DFT results

formula; symmetry; system; theory; remark; result; measured
GeSi₆C; Pm; -; GFN1-xTB (tight binding); -; N(E) within ~0.2 eV of E_F 0.077 states/eV per atom; -
Ge₂ZrNbO₆; P4/mmm; -; DFT (PBE); -; N(E) within ~0.2 eV of E_F 0.362 states/eV per atom; -
VNb₂TaC₄ (vanadium niobium tantalum carbide); R3m; under uniaxial strain of +1.5% in the [0001] direction; r2SCAN meta-GGA; -; N(E) within ~0.2 eV of E_F 0.391 states/eV per atom; -
TiSn₂S₃Se₃; P3m1; -2.4% biaxial strain parallel to (0001); DFT-LDA; -; N(E) within ~0.2 eV of E_F 0.111 states/eV per atom; -
Pt-Fe compound PtFe; P4/mmm; with the lattice vectors of NiFe; DFT (PBEsol); -; "N(E) within ~0.2 eV of E_F 1.331 states/eV per atom; Fermi velocity averaged over the Fermi surface 3.436 10⁵ m/s; spin polarisation near the Fermi level 9.68 %; highest spin moment of any atom 2.013 Bohr magnetons"; unstrained PtFe (chemically ordered): ordered moment 2.8 μB (for Fe, neutron diffraction)
GeSi₂C₂Sn; Imm2; -0.75% biaxial strain parallel to (010); DFT-LDA; -; "N(E) within ~0.2 eV of E_F 0.240 states/eV per atom; strain energy 1.364 meV per atom; average of the two in-plane principal stresses (tension taken as positive) -2.137 GPa"; -
Ti-Mo compound TiMo₇; C2/m; ε = -3% along [001], all other strain components zero; DFT-LDA; -; "N(E) within ~0.2 eV of E_F 0.494 states/eV per atom; σ_uniaxial (tensile > 0) -13.89 GPa"; -
V₃Mn₃Ga₂N₂ (vanadium manganese gallium nitride); P-4m2; -; vdW-DF-cx; -; "N(E) within ~0.2 eV of E_F 0.845 states/eV per atom; spin polarisation near the Fermi level -2.63 %; highest spin moment of any atom 2.076 Bohr magnetons"; -
RhTe2; Pnnm; +0.5% uniaxial strain along [010]; DFT (PBE); doubtful: the average over energy may be far from the value at the Fermi level itself, and can even change the other way; N(E) within ~0.2 eV of E_F 0.773 states/eV per atom; -
NiAgSi₄ (nickel silver silicide); P4/mmm; -1% biaxial strain parallel to (001); DFT (PBE); -; N(E) within ~0.2 eV of E_F 0.373 states/eV per atom; -
CoAuSn8; C222; -3% uniaxial strain along [100], other dimensions held; DFT (PBEsol); -; "N(E) within ~0.2 eV of E_F 0.389 states/eV per atom; strain energy 8.856 meV per atom; σ_uniaxial (tensile > 0) -4.221 GPa"; -
Nb-Mo-Pt compound NbMoPt₂; Pm; -; DFT (PBEsol); -; N(E) within ~0.2 eV of E_F 0.870 states/eV per atom; -
TiVO4; I-4m2; -; DFT (PBEsol); -; "N(E) within ~0.2 eV of E_F 0.528 states/eV per atom; spin polarisation near the Fermi level 94.57 %; highest spin moment of any atom 0.937 Bohr magnetons"; -
GePb₃C₃Sn; Pmm2; -; DFT (PBE); -; N(E) within ~0.2 eV of E_F 0.166 states/eV per atom; -
Ta-Ru compound TaRu; P4/mmm; under uniaxial strain of +3.6% in the [100] direction; MS2; -; "N(E) within ~0.2 eV of E_F 1.060 states/eV per atom; Fermi velocity averaged over the Fermi surface 4.445 10⁵ m/s"; -
RhCo4; R-3m; +1.5% uniaxial strain along [0001]; DFT (PBE); -; "N(E) within ~0.2 eV of E_F 1.214 states/eV per atom; spin polarisation near the Fermi level -50.14 %; highest spin moment of any atom 1.779 Bohr magnetons"; -
Tl-Ga-Bi compound TlGaBi₂; P4/mmm; under uniaxial strain of +0.8% in the [100] direction; DFT (PBEsol); -; "N(E) within ~0.2 eV of E_F 0.455 states/eV per atom; strain energy -0.149 meV per atom; σ_uniaxial (tensile > 0) -0.146 GPa"; -
cubic SRO; -; -; DFT (PBE); not the ground state; "N(E) within ~0.2 eV of E_F 0.410 states/eV per atom; spin polarisation near the Fermi level -8.84 %; highest spin moment of any atom 1.423 Bohr magnetons"; SrRuO3 (perovskite, Pnma): ordered moment 1.4 μB (for Ru, neutron diffraction)
PbZn4Se5; I4/mmm; at 4 GPa; DFT (PBEsol); -; N(E) within ~0.2 eV of E_F 0.197 states/eV per atom; -
Li2AuSn; F-43m; +2.4% biaxial strain in the (111) plane; PBEsol+D3(BJ); -; "N(E) within ~0.2 eV of E_F 0.263 states/eV per atom; Fermi velocity averaged over the Fermi surface 10.14 10⁵ m/s"; -
CSi₄; R3m; -; optB88-vdW; -; N(E) within ~0.2 eV of E_F 0.139 states/eV per atom; -
Heusler LiNi₂Sn; -; -; TPSS; -; "N(E) within ~0.2 eV of E_F 0.631 states/eV per atom; Fermi velocity averaged over the Fermi surface 5.249 10⁵ m/s"; -
Pb₃HgVP₄ (lead mercury vanadium phosphide); P-43m; pressurized to 2 GPa; DFT (PBE); doubtful; N(E) within ~0.2 eV of E_F 0.464 states/eV per atom; -
TmFe2In; Fm-3m; -; PBE+U; -; "N(E) within ~0.2 eV of E_F 2.532 states/eV per atom; Fermi velocity averaged over the Fermi surface 1.311 10⁵ m/s; spin polarisation near the Fermi level -79.74 %; highest spin moment of any atom 2.386 Bohr magnetons"; -
Sc₂GeTe₄; R3m; +4.5% shear, axes [1-100] and [0001]; DFT-LDA; -; "N(E) within ~0.2 eV of E_F 0.232 states/eV per atom; strain energy 3.902 meV per atom; shear stress σ_s 1.031 GPa"; -
W-Re compound W₃Re; P2/m; +1% biaxial strain parallel to (001); r2SCAN meta-GGA; -; "N(E) within ~0.2 eV of E_F 0.646 states/eV per atom; Fermi velocity averaged over the Fermi surface 6.395 10⁵ m/s"; -
SnPbGe2; Pmm2; -0.8% uniaxial strain along [001]; DFT (PBE); -; "N(E) within ~0.2 eV of E_F 0.196 states/eV per atom; strain energy 0.354 meV per atom; σ_uniaxial (tensile > 0) -0.274 GPa"; -
ZrMoSiGe; Pmmm; at 3 GPa; rev-vdW-DF2; -; "N(E) within ~0.2 eV of E_F 0.564 states/eV per atom; Fermi velocity averaged over the Fermi surface 5.383 10⁵ m/s"; -
BaSrInBiSe6; F-43m; -; DFT (PBE); -; N(E) within ~0.2 eV of E_F 0.687 states/eV per atom; -
Pt-Ti compound PtTi; Pm-3m; with the lattice vectors of NiTi; DFT (PBEsol); -; "N(E) within ~0.2 eV of E_F 1.215 states/eV per atom; Fermi velocity averaged over the Fermi surface 4.605 10⁵ m/s"; -
zincblende niobium nitride; F-43m; -; DFT (PBEsol); -; "N(E) within ~0.2 eV of E_F 0.673 states/eV per atom; Fermi velocity averaged over the Fermi surface 3.739 10⁵ m/s; energy relative to the rock-salt phase 332.8 meV per atom"; -
ZrSi₃ (zirconium silicide); I4/mmm; -; DFT (PBE); -; N(E) within ~0.2 eV of E_F 0.495 states/eV per atom; -